Computed values

The point defect Al_{Co} in orthorhombic MnCoB4 (#25) (1/4 substitution) was studied in DFT (PBEsol), where its ΔE_sub equals 1.9 eV.

Within r2SCAN meta-GGA, vanadium substituting for Ta (3-fold site) in rhombohedral Ta2Nb2C3 (#160) (1/8 substitution) is found to have a ΔE_sub of 0.4 eV.

Within DFT (PBEsol), Bi substituting for Hf in HfZrGeTiO8 (I-4) (1 in 4) (remark: doubtful) is found to have a ΔE_sub of 8.2 eV.

The point defect Bi_{Sb} in cubic FeSb3 (#204) (1/24 substitution) was studied in PET-OMat-S (machine-learned potential), where its ΔE_sub equals 0.4 eV.

Br substituting for S (site 1 of 2) in Mg2Hg2SeS3 (Fmm2) (1 in 12) was studied in DFT (PBEsol), where its ΔE_sub equals 0.3 eV.

Within DFT (PBEsol), the point defect In_{Al} (next to 1 As and 3 P) in rhombohedral Al2PAs (#160) (1/14 substitution) is found to have a ΔE_sub of 0.6 eV.

The point defect P_{Se} (site 1 of 4) in trigonal WMoS2Se2 (#156) (1/12 substitution) was studied in PET-OMat-S+D3(BJ) (machine-learned potential), where its ΔE_sub equals 0.9 eV.

Within MS2, the point defect C_{N} (site 2 of 3) in monoclinic HfZr4N5 (#12) (1/15 substitution) (remark: doubtful: it includes the strain energy of another functional's geometry) is found to have a ΔE_sub of 1.6 eV.

Mo substituting for As in NbAsO5 (P4/nmm) (1 in 4) was studied in DFT (PBEsol), where its ΔE_sub equals -1.9 eV.

The point defect Cr_{Mo} (site 3 of 3) in orthorhombic Mo3ReS8 (#25) (1/6 substitution) was studied in PBE+D3(BJ) (remark: doubtful), where its ΔE_sub equals 0.8 eV.

V substituting for Nb in NbWS3Se (P3m1) (1 in 4) was studied in PET-OMat-S (machine-learned potential) (remark: doubtful: it includes the strain energy of another functional's geometry), where its ΔE_sub equals 0.3 eV.

Within PET-OMat-S (machine-learned potential), the point defect Ru_{Mo} (site 2 of 2) in trigonal WMo3N4 (#164) (1/12 substitution) is found to have a ΔE_sub of 1.9 eV.

Within MACE-MPA-0 (machine-learned potential), the point defect Pd_{Ag} (site 1 of 4) in monoclinic Ag2BiO3 (#7) (1/8 substitution) is found to have a ΔE_sub of -0.7 eV.

Within PET-OMat-S (machine-learned potential), the point defect Ru_{Fe} in trigonal ScFeGe (#157) (1/9 substitution) is found to have a ΔE_sub of -0.4 eV.

Within DFT (PBE), the point defect Cd_{Al} in rhombohedral LaYAl2O6 (#155) (1/8 substitution) (remark: doubtful: it includes the strain energy of another functional's geometry) is found to have a ΔE_sub of 8.0 eV.

Cu substituting for Zn (site 5 of 5) in MgZn5O6 (Cm) (1 in 15) was studied in r2SCAN meta-GGA, where its ΔE_sub equals 2.6 eV.